pristine NiAl (110) facet, surface Al atom (bonded to 6 Ni and 3 Al, and to Cl of the adsorbate; 0.1 Å above the adsorbate-free surface's top heavy atom) beside intact adsorbed MoOCl4, at a coverage of 1.08/nm² by PBEsol ΔSCF on r²SCAN+rVV10 geometries (remark: its lab check passed, but had no case like this; may be in another magnetic state; at best metastable, as a reacted form is lower) => ΔBE(Al 2p3/2) vs. the substrate peak 0.39 eV
underdense amorphous InGaZnO4 of density 4.75 g/cm³, Ga atom (bonded to 4 O; 3.67 Å from the defect) (the lower in coupling of 2 such) at an O vacancy holding one H (charge +1; as H on metal; the missing O was bonded to 2 In, 1 Ga and 1 Zn; nearest metals Ga at 2.0 Å, In at 2.0 Å, In at 2.5 Å, Zn at 2.8 Å and Zn at 3.5 Å) by r2SCAN meta-GGA (remark: such values missed their lab check; a learned potential made the glass) => ⁷¹Ga C_Q -20.3 MHz, quadrupole asymmetry parameter η 0.88
PtAl (No. 198), aluminum-on-platinum-site plus platinum monovacancy pair by PBEsol + transition-state theory with r²SCAN vibrations (remark: the same calculation in r2SCAN missed its lab check on diffusion in compounds) => lg D of the migrating defect, D in cm² s⁻¹, 300 °C -23.8
the gas-phase reaction Al(Me-amd)Cl2 → Al(CH3NC(CH3)NCH2)Cl2 + H, Me-amd: N,N'-dimethylacetamidinate by rev-vdW-DF2//PBE0-D3(BJ) (remark: not checked against measurements) => enthalpy change for the reaction at 298 K 355.4 kJ/mol
Au6 cluster on defective freestanding 1L-MoS2, with 1 of every 16 top-face S atoms missing, lowest-energy structure found, unreacted with the surface by r²SCAN+rVV10 (remark: this method missed its lab check) => excess energy per atom relative to the bulk metal 1.10 eV, average binding energy per atom of the supported cluster, free-atom reference (positive = bound) 2.72 eV
Zn substitutional at the Mo site of freestanding single-layer 2H-MoTe2 by dielectric-dependent range-separated hybrid r²SCAN (remark: the defect holds the carrier little better than the perfect sheet does; such values missed their lab check) => (-1/-2) level relative to the valence band maximum 1.71 eV, (-1/-2) level's depth below the conduction band minimum 0.20 eV, position of the -1/-2 defect transition level relative to E_vac -3.69 eV
a-InGaO (In:Ga = 3:1), hydroxyl's O at interstitial H (charge +1) by r²SCAN with a full core hole (remark: such values missed their lab check; a learned potential made the glass; some sites aren't minima in HSE06; some sites include a lasting rearrangement of the glass) => mean O K-edge XAS centroid shift over 16 sites, relative to the same atom in the defect-free structure 0.99 eV, O K-edge absorption centroid shift relative to the same atom without the defect, minimum over 16 sites 0.69 eV, shift of the intensity-weighted mean energy of the oxygen K-edge absorption from the same atom's defect-free value, maximum over 16 sites 1.50 eV, 1σ scatter of the O K-edge XAS center-of-gravity shift over 16 sites 0.21 eV, change in centroid energy of an atom's O K-edge absorption on introducing the defect, averaged over the 4 sites with a first coordination shell of 2 In and 1 Ga 0.96 eV, shift of the centroid of the O K-edge absorption (relative to the same atom without the defect, mean over the 9 sites where it's bonded to 3 In) 1.02 eV
gas-phase ion-pair formation e⁻ + RhCp(CO)(PF3) → RhCp(PF3)⁻ + CO⁺ + e⁻ by ωB97M-V//ωB97X-D3(BJ) (remark: not checked against measurements) => thermochemical threshold at 0 K 14.67 eV
CH2C(CH)C(CH2)O adsorbed on Ru(10-11) by rev-vdW-DF2 => shortest C–Ru bond length between adsorbate and surface 2.03 Å, shortest O–Ru bond length between adsorbate and surface 2.09 Å, max. C-C bond length (adsorbate) 1.49 Å, intra-adsorbate C–O bond length 1.36 Å
H-terminated GaN(0001) apart from the reaction site, reaction CH3* + H* → CH2* + H2(g) (elimination from an adsorbed fragment; the group's H leaves with the other site's H) at two neighbouring top atoms (Ga-CH3 and Ga-H), θ_H = 0.75 ML, cell area 1.05 nm² by rev-vdW-DF2//r²SCAN+rVV10 (remark: not checked against measurements) => E_a 2.32 eV, reverse activation energy from the adsorbed products 0.63 eV
an O vacancy with added H near the interface of amorphous HfO2 on amorphous InGa3Zn2O8, 2.0 Å into the amorphous HfO2 from interface 1 by HSE06 hybrid DFT (remark: one site in one model; the passivant doesn't stay bonded at the defect) => spin-only total magnetic moment of the supercell, charge state +3 0.00 μ_B, distance from the H atom to its nearest bonded neighbor, O, in the +3 charge state 0.985 Å, q_IAO(H), charge state +3 0.35 e
clean (110) surface of molybdenum, C atom (in C12H11Mo; bonded to H, 2 C and Mo, and to Mo of the surface; C-C 1.43 to 1.45 Å, C-Mo 2.22 Å, C-surface Mo 2.35 Å) of reacted Mo(C6H6)2 (split into C12H11Mo (on Mo) and H (on Mo)), at a coverage of 0.89/nm² by RPBE ΔSCF on r²SCAN+rVV10 geometries (remark: not checked against measurements; other products may be lower) => core-level C 1s binding-energy shift (relative to C bonded to H, 2 C and Mo in gaseous Mo(C6H6)2, after adding the adsorbate-free surface's work function) -0.76 eV
clean GaAs(111)B-2×2, reaction AsH3(g) → AsH2* + H* (dissociative adsorption) at two atoms of one trimer (bare As and bare As), 1.66 nm² cell by RPBE//r²SCAN+rVV10 (remark: r2SCAN+rVV10 missed its lab check on barriers) => E_a from the adsorbed state 2.05 eV, apparent activation energy (TS relative to the separated reactants) 2.16 eV, reverse reaction barrier 1.81 eV, maximum uphill energy along the reaction pathway, from any state to any later one 2.16 eV
N + Ca system (two neutral atoms in free space), lowest-energy electronic solution found, vs. two non-interacting atoms by scalar-relativistic PBE0 (remark: not checked against measurements) => interaction potential at an internuclear distance of 0.9 Å 39.15 eV, interaction potential at an internuclear distance of 1 Å 22.44 eV, interaction potential at an internuclear distance of 1.1 Å 13.02 eV, interaction potential at an internuclear distance of 1.2 Å 7.559 eV, interaction potential at an internuclear distance of 1.3 Å 4.196 eV, interaction potential at an internuclear distance of 1.4 Å 1.956 eV
a-Si3N4 surface model with NH2 and NH terminations (areal densities of 4.3 and 4.3 nm⁻², respectively), band of the antisymmetric N-H stretch of NH2 bonded to Si (the higher in wavenumber of 2 such; one mode per cell), simulation cell of 1.2 nm² by r²SCAN+rVV10 (remark: not checked against measurements; one small patch, and a learned potential made the glass) => IR intensity per cell from the dynamic dipole normal to the surface 3.3 km/mol
3-cation-layer α-Al2O3(01-12) slab (corundum, R-3c) in vacuum, Miller indices referred to a 4.8 × 4.8 × 13.0 Å cell, clean surface by HSE06 on r²SCAN+rVV10 geometries (remark: not checked against measurements) => surface energy σ (mean of both faces) 2.11 J m-2, energy relative to the bulk α (corundum, R-3c) phase 1064.9 meV per cation, magnitude of the vacuum-level offset between the two faces 1.92 eV
a-SiO2 (1 OH per 6 Si, Si36O75H6 supercell), reaction Si-O + HF → Si-F + H-O of one molecule with one Si-O bond, activated complex for one scissile bond (1.61 Å, chosen for a low TS), attacked Si center bound to 4 O, leaving-group O to 2 Si at 130° to the scissile bond by r²SCAN+rVV10 (remark: the glass is a bond-switching model; the attacked bond doesn't fully break) => partial-Hessian imaginary frequency (remaining host atoms fixed) 365 cm-1, separation between the Si under attack and the departing O 1.74 Å, Si–F distance (attacked atom to the molecule's F) 2.01 Å, r(F_mol···H_transferred) 1.30 Å, distance between the leaving-group oxygen and the transferring hydrogen 1.10 Å
F on O's site in amorphous In-Ga-Zn oxide (In:Ga:Zn = 2:1:2), at an O site originally bonded to Ga at 1.90 Å, In at 2.04 Å, In at 2.11 Å, Fermi level at the conduction band minimum, against ½F2 and ½O2 by r2SCAN meta-GGA (remark: a learned potential made the glass; not checked against measurements; one site in one model) => defect formation energy, q = +1 -1.48 eV
ferroelectric orthorhombic HfO2, Ta interstitial (Ta_i), ground-state configuration along the migration path by r2SCAN meta-GGA (remark: depends on the cell's size; a rival form or path lies close; not checked against measurements) => defect relaxation volume in charge state +2 at E_F = E_VBM 18.5 Å³, relaxation volume ΔV_rel of the +2 charge state, Fermi energy at the conduction band edge 22.0 Å³
w-AlN:In with In at 33.3% of cation sites, (0001) film, +3% biaxial strain, one Al32In16N48 SQS, lowest-barrier unconstrained switching path found, 48 f.u. by HSE06 on r²SCAN+rVV10 geometries (remark: not checked against measurements) => energy barrier for polarization reversal 79.1 meV per formula unit
Sn on In's site with added H near the interface of amorphous HfO2 on amorphous In2O3, 0.3 Å into the amorphous In2O3 from interface 1 by HSE06 hybrid DFT (remark: one site in one model; one charge is only metastable; the glass itself may hold the carrier; this method missed its lab check) => E_t − E_v (+1/0), a-In2O3 2.20 eV
amorphous phase of In-Ga-Zn-O with 10:1:1 cation stoichiometry, O atom (of those within 4 Å) whose 1s level changes most at an O vacancy holding one H (charge +1) by r²SCAN ΔSCF (remark: not checked against measurements; a learned potential made the glass; without the cell's charged background, about 0.2 eV higher per unit of positive charge) => mean O 1s binding energy of 12 sites minus that of all O atoms in the defect-free film 0.32 eV, lowest O 1s core-level shift among 12 sites, relative to the mean O 1s binding energy of the defect-free film -0.20 eV, O 1s BE shift vs. the defect-free film's O mean (highest of 12 sites) 0.87 eV, avg. ΔBE(O 1s) (3 sites bonded to 3 In, vs. mean O BE of the defect-free film) 0.09 eV, avg. ΔBE(O 1s) (3 sites bonded to 4 In, vs. mean O BE of the defect-free film) 0.20 eV
gas-phase dissociative electron attachment e⁻ + SiMe(OEt) → Si(OEt)⁻ + CH3 by ωB97M-V//ωB97X-D3(BJ) (remark: not checked against measurements) => thermochemical threshold at 0 K 2.87 eV
2H-WS2 (P63/mmc), Gd on W's site, in the growth that favours it most, with chemical potentials relative to the elements of -6.14 eV for Gd and -2.74 eV for W by r²SCAN+rVV10 with HSE06 band edges (remark: not converged with the cell's size; the guest's 4f shell is frozen; not checked against measurements) => formation energy in the -1 charge state with the Fermi level at the valence band maximum 4.46 eV, defect formation energy at mid-gap 3.67 eV